Simulation summary

PtSnTe in Pca21, (100) surface, 9.7 Å film by PBEsol → surface energy per unit area 0.90 J m⁻²
Zn₄Si₃GeO₁₂ in P1̄ by LDA (remark: doubtful: it includes the strain energy of another functional's geometry) → energy relative to the composition-weighted average of ZnGeO₃ and ZnSiO₃ in their Pnma forms 5.771 meV/atom
hcp Ru in P63/mmc by r2SCAN → density of states within about 0.4 eV of the Fermi energy 0.756 states/eV per atom
BaCaBiBr in R3̄m, neutral vacancy on the Ca sublattice (V_Ca), 32 atoms per supercell by HSE06 → calculated maximum gap around the Fermi energy 1.455 eV, calculated highest occupied to lowest unoccupied eigenvalue gap 0.248 eV, net spin magnetization integrated over the cell 2 μ_B, maximum site-projected spin moment 0.308 μ_B
Cu₂GeSe₃ in P31m, Si replacing Ge (Si_Ge), 1 in every 6 substituted by vdW-DF (remark: doubtful: it includes the strain energy of another functional's geometry) → ΔE_sub -0.52 eV
MgZr₂Sn in I4/mmm, (100) surface plane, 6.5 Å thick layer by r2SCAN+D3(BJ)-ATM+SOC → density of states within about 0.2 eV of the Fermi energy 0.832 states/eV per atom
Co₂Pt in Pnma, (100) surface plane, 10.3 Å thick layer by LDA → magnetization M 1.30 Bohr magnetons per atom
Cs₂Tl₃Cl₅ in C2/m, (100) surface plane, 13.3 Å thick layer by r2SCAN → surface energy per unit area 0.23 J m⁻²